the Pd vacancy on Pd-terminated Fe2P-type Pd2Si(11-20), ideal cut, lowest-energy termination
functional: DFT-r2SCAN
remark: not checked against measurements; this ideal face wouldn't be stable in equilibrium; the crystal distorts easily, so it may depend on the cell
magnitude of the imaginary phonon frequency at the diffusion saddle point, along [001]: 1.0 THz